formula & space group & functional & result \\
\hline
K4 O5 Te1 & I4 & r²SCAN with spin–orbit coupling & valence-band spin splitting Δ$_{v}$ 0.00 meV; conduction band spin-splitting energy 0.00 meV \\
PbZn2F6 & P-31m & r²SCAN with spin–orbit coupling & valence-band spin splitting Δ$_{v}$ 0.00 meV; VB spin-splitting coefficient α 0.00 eV Å; conduction band spin-splitting energy 0.00 meV; conduction-band spin-splitting coefficient α 0.00 eV Å \\
Br6 Hf1 K1 Na1 & P$\bar{3}$1c & r²SCAN with spin–orbit coupling & valence-band spin splitting Δ$_{v}$ 0.00 meV; VB spin-splitting coefficient α 0.00 eV Å; conduction band spin-splitting energy 0.00 meV; conduction-band spin-splitting coefficient α 0.00 eV Å \\
Ba2 H8 K1 Rh1 & P$\bar{3}$m1 & r²SCAN with spin–orbit coupling & valence-band spin splitting Δ$_{v}$ 0.00 meV; VB spin-splitting coefficient α 0.00 eV Å; conduction band spin-splitting energy 0.00 meV; conduction-band spin-splitting coefficient α 0.00 eV Å \\
Ca2ZnSbAs & P21/m & r²SCAN with spin–orbit coupling & valence-band spin splitting Δ$_{v}$ 0.00 meV; VB spin-splitting coefficient α 0.00 eV Å; conduction band spin-splitting energy 0.00 meV; conduction-band spin-splitting coefficient α 0.00 eV Å \\
Br2 Po1 Ra2 & P$\bar{3}$m1 & r²SCAN with spin–orbit coupling & valence-band spin splitting Δ$_{v}$ 0.00 meV; VB spin-splitting coefficient α 0.00 eV Å; conduction band spin-splitting energy 0.00 meV; conduction-band spin-splitting coefficient α 0.00 eV Å \\
C$_{18}$H$_{13}$AuFP & P$\bar{1}$ & r²SCAN with spin–orbit coupling & valence-band spin splitting Δ$_{v}$ 0.00 meV; VB spin-splitting coefficient α 0.00 eV Å; conduction band spin-splitting energy 0.00 meV; conduction-band spin-splitting coefficient α 0.00 eV Å \\
NaSrInF6 & P-31c & r²SCAN with spin–orbit coupling & valence-band spin splitting Δ$_{v}$ 0.00 meV; VB spin-splitting coefficient α 0.00 eV Å; conduction band spin-splitting energy 0.00 meV; conduction-band spin-splitting coefficient α 0.00 eV Å \\
Po2 Rb1 Sc1 & R$\bar{3}$m & r²SCAN with spin–orbit coupling & valence-band spin splitting Δ$_{v}$ 0.00 meV; VB spin-splitting coefficient α 0.00 eV Å; conduction band spin-splitting energy 0.00 meV; conduction-band spin-splitting coefficient α 0.00 eV Å \\
Al1 Br4 Hg2 K1 & P1 & r²SCAN with spin–orbit coupling & valence-band spin splitting Δ$_{v}$ 0.00 meV; VB spin-splitting coefficient α 0.08 eV Å; conduction band spin-splitting energy 93 meV; conduction-band spin-splitting coefficient α 0.38 eV Å \\
Hf1 S4 Te1 & C2/m & r²SCAN with spin–orbit coupling & valence-band spin splitting Δ$_{v}$ 0.00 meV; VB spin-splitting coefficient α 0.00 eV Å; conduction band spin-splitting energy 0.00 meV; conduction-band spin-splitting coefficient α 0.00 eV Å \\
Mg1 N14 P8 & Cmcm & r²SCAN with spin–orbit coupling & valence-band spin splitting Δ$_{v}$ 0.00 meV; VB spin-splitting coefficient α 0.00 eV Å; conduction band spin-splitting energy 0.00 meV; conduction-band spin-splitting coefficient α 0.00 eV Å \\
Ba2BiInTe5 & Cmc21 & r²SCAN with spin–orbit coupling & valence-band spin splitting Δ$_{v}$ 8 meV; VB spin-splitting coefficient α 0.32 eV Å; conduction band spin-splitting energy 12 meV; conduction-band spin-splitting coefficient α 0.57 eV Å \\
Cl4 Rb1 Y1 & C2/c & r²SCAN with spin–orbit coupling & valence-band spin splitting Δ$_{v}$ 0.00 meV; VB spin-splitting coefficient α 0.00 eV Å; conduction band spin-splitting energy 0.00 meV; conduction-band spin-splitting coefficient α 0.00 eV Å \\
Ca1 F4 Pd1 & I4/mcm & r²SCAN with spin–orbit coupling & valence-band spin splitting Δ$_{v}$ 0.00 meV; VB spin-splitting coefficient α 0.00 eV Å; conduction band spin-splitting energy 0.00 meV; conduction-band spin-splitting coefficient α 0.00 eV Å \\
Ac2 Li1 Rb1 S4 & Cmcm & r²SCAN with spin–orbit coupling & valence-band spin splitting Δ$_{v}$ 0.00 meV; VB spin-splitting coefficient α 0.00 eV Å; conduction band spin-splitting energy 0.00 meV; conduction-band spin-splitting coefficient α 0.00 eV Å \\
Al2 Mg3 N4 & C2/c & r²SCAN with spin–orbit coupling & valence-band spin splitting Δ$_{v}$ 0.00 meV; VB spin-splitting coefficient α 0.00 eV Å; conduction band spin-splitting energy 0.00 meV; conduction-band spin-splitting coefficient α 0.00 eV Å \\
AcGaSe2 & P21/m & r²SCAN with spin–orbit coupling & valence-band spin splitting Δ$_{v}$ 0.00 meV; VB spin-splitting coefficient α 0.00 eV Å; conduction band spin-splitting energy 0.00 meV; conduction-band spin-splitting coefficient α 0.00 eV Å \\
calcium indium sulfide & Cccm & r²SCAN with spin–orbit coupling & valence-band spin splitting Δ$_{v}$ 0.00 meV; VB spin-splitting coefficient α 0.00 eV Å; conduction band spin-splitting energy 0.00 meV; conduction-band spin-splitting coefficient α 0.00 eV Å \\
Ca1 K2 O4 Ti1 & Pmn2$_{1}$ & r²SCAN with spin–orbit coupling & valence-band spin splitting Δ$_{v}$ 1 meV; conduction band spin-splitting energy 0.00 meV \\
As1 Li4 S8 Y3 & R$\bar{3}$m & r²SCAN with spin–orbit coupling & valence-band spin splitting Δ$_{v}$ 0.00 meV; VB spin-splitting coefficient α 0.00 eV Å; conduction band spin-splitting energy 0.00 meV; conduction-band spin-splitting coefficient α 0.00 eV Å \\
F1 La1 O4 Se1 & C2/m & r²SCAN with spin–orbit coupling & valence-band spin splitting Δ$_{v}$ 0.00 meV; VB spin-splitting coefficient α 0.00 eV Å; conduction band spin-splitting energy 0.00 meV; conduction-band spin-splitting coefficient α 0.00 eV Å \\
C$_{8}$H$_{8}$N$_{18}$O$_{8}$ & P$\bar{1}$ & r²SCAN with spin–orbit coupling & valence-band spin splitting Δ$_{v}$ 0.00 meV; VB spin-splitting coefficient α 0.00 eV Å; conduction band spin-splitting energy 0.00 meV; conduction-band spin-splitting coefficient α 0.00 eV Å \\
Br2 S2 Sn3 & C2/m & r²SCAN with spin–orbit coupling & valence-band spin splitting Δ$_{v}$ 0.00 meV; VB spin-splitting coefficient α 0.00 eV Å; conduction band spin-splitting energy 0.00 meV; conduction-band spin-splitting coefficient α 0.00 eV Å \\